DFT results

triclinic La3Mo2O10 (space group P1, triclinic); derived from Berry phases for the Born charges (r²SCAN+U); maximum principal-axis Born charge Z* for Mo 6.87 e
tetragonal Sr2NiMoO6; derived from Berry phases for the Born charges (r²SCAN+U); maximum principal-axis Born charge Z* for Mo 7.63 e
rhombohedral V3MoO6 (space group R3, rhombohedral); derived from Berry phases for the Born charges (r²SCAN+U+rVV10); maximum principal-axis Born charge Z* for Mo 3.40 e
cubic MgMo2O4 (space group Fd-3m, cubic); derived from Berry phases for the Born charges (r²SCAN+U); maximum principal-axis Born charge Z* for Mo 4.21 e